ZnWN2 (space group R3m, #160) | r²SCAN | magnetization M 0.0 μB/atom
LiMg4PdF12 (space group P21212) | PBEsol | bulk elastic modulus 78 GPa
(0001)-oriented W2NiP4 surface (space group R-3m, #166) | r²SCAN | adsorption energy E_ads of H at the r2SCAN level -0.80 eV | *SH adsorption energy ΔE from r2SCAN -0.94 eV | E_ads(H) − E_ads(SH) (r²SCAN) 0.13 eV
YSc3Pt4Sb4 (space group P-43m, #215) | r²SCAN+rVV10 | cell volume per atom 22 A^3/atom
CsSe4S5 (space group P-1, #2) | r²SCAN+rVV10 | bulk elastic modulus 10 GPa
(011)-oriented Pd2RhSbTe2 surface (space group Pnma, #62) | r²SCAN | surface energy per unit area 0.6 J m⁻²
Zr2Te (space group P4/nmm, #129) | r²SCAN | magnetization M 0.0 μB/atom
Li6Zn2P (space group P-3m1, #164) | r²SCAN | crystallographic density D_x 2.69 g cm⁻³ | E_compound − E_competing phases 24 meV atom⁻¹ | cohesive energy 2.18 eV/atom | density of states at the Fermi level 0.14 per eV per atom
(0001)-oriented CsTa(PO4)2 surface (space group P-3, #147) | r²SCAN+rVV10 | ionization potential (semilocal DFT) 6.03 eV | electron affinity E_ea calculated with a semilocal XC functional 1.80 eV
(001)-oriented Hf3InGaN2 surface (space group P2/m, #10) | r²SCAN (remark: on (001), O next to Ga and In, H to Ga) | r2SCAN final-state (FS) energy of H2O split into neighbouring adsorbates -0.61 eV
Ra2PO2N2H (space group P212121) | G0W0 from r²SCAN | bandgap calculated with G0W0 5.17 eV
CuC12As4N12F31 (space group P1, #1) | HSE06+D3 | E_form -1.2 eV/atom